rhombohedral LiNbO3 (space group R3c), Se-on-Li substitution (SeLi), 1 of 8 replaced by r2SCAN meta-GGA => substitutional energy 7.68 eV
monoclinic Ga6NP3As2 (space group Pm), neutral P self-interstitial (P_i), supercell size: 24 atoms by r2SCAN meta-GGA => largest displacement magnitude among host-lattice atoms 0.928 Å
(11-20)-oriented trigonal BaV2F6 surface (space group P-31m), 5.5 Å slab by HSE06 hybrid DFT (remark: not the ground state) => VBM depth below vacuum 4.62 eV
RuCoCu, (10-10) film, about 9 Å thick, with Ni for the outermost Cu by HISS => net magnetic moment μ 1.22 Bohr magnetons per atom
(010)-oriented monoclinic Hg3Se2Te surface (space group Cc), 6.7 Å slab by r2SCAN meta-GGA => electron affinity 4.35 eV
(001)-oriented orthorhombic Sc6Ag5Sn surface (space group Immm), 7.2 Å slab by GGA-PBEsol => mean density of states in a window of roughly ±0.2 eV centred on EF 1.128 states/eV per atom
TiCoAl4 (space group Amm2), (010) surface, 5.9 Å film by HSE06 hybrid DFT => workfunction 4.29 eV
monoclinic Na6CdGe2 (space group C2/m) by HSE06 hybrid DFT => mean density of states in a window of roughly ±0.4 eV centred on EF 0.096 states/eV per atom
monoclinic Pt3Se4Te2 (space group Cm), two-dimensional structure, number of layers: 1 by r2SCAN+D3(BJ)-ATM => computed direct band gap 1.248 eV
(11-20)-oriented rhombohedral Pb3Sn2Se4Te surface (space group R3m), 8.6 Å slab by HISS => computed bandgap energy 1.47 eV
(001)-oriented tetragonal Ti8Zn surface (space group I4/mmm), 3.9 Å slab by BEEF-vdW (remark: doubtful: it includes the strain energy of another functional's geometry) => E_surf 1.63 J/m²
Pd6NiIn5 (space group Immm), (001) surface, 19.4 Å film by r2SCAN+rVV10 => mean density of states in a window of roughly ±0.2 eV centred on EF 0.452 states/eV per atom
TiTaRu2Al4 (space group P4mm) by GGA-PBEsol => mean density of states in a window of roughly ±0.4 eV centred on EF 0.636 states/eV per atom
monoclinic SrYBS4 (space group P2_1/m) by r2SCAN+rVV10 => computed widest band gap in the vicinity of the Fermi level 2.046 eV, computed E_gap (HOMO-LUMO) 2.046 eV
Co4SnSb12 (space group Im-3), neutral Sb vacancy, 34-atom cell by r2SCAN meta-GGA => mean density of states in a window of roughly ±0.4 eV centred on EF 0.238 states/eV per atom
monoclinic ordered In0.5Ga0.5S0.75Se0.25 (space group Cm), two-dimensional structure, number of layers: 1 by DFT-LDA => computed bandgap energy 1.70 eV